Computed values

Q: What does r2SCAN+rVV10 give for magnesium tellurite (P6$_{3}$mc)?
A: The volume is 14.4 Å³/atom.

Q: What does r2SCAN give for K7LiSi8 (Pa-3)?
A: The net moment is 0.00 μB/atom.

Task: estimate the r2SCAN+U result for Cs2Ni(PO4)(OH) (Cc).
Answer: theoretical band gap 3.80 eV

Q: What does r2SCAN give for LiRhIn2 (Fm-3m)?
A: The density is 8.35 g/cm³, the cohesive energy is 3.45 eV/atom and the states at Fermi level is 0.35 per eV per atom.